The Sc interstitial in diamond cubic Si (charge 0, spin 3/2, about Td symmetry, nucleus: Si with 4 Si at 2.35 to 2.36 Å, 5.96 Å from the atom with the most spin, mean of 12 alike) was studied in HSE06 (remark: the ground state is unsure; sensitive to the k-mesh; the isotropic part lacks core polarization), where its ²⁹Si principal hyperfine coupling constant (smallest in magnitude) equals -5.44 MHz, its intermediate-magnitude principal value of the ²⁹Si hyperfine tensor equals -5.50 MHz and its largest-magnitude principal value of the ²⁹Si hyperfine tensor equals -6.00 MHz.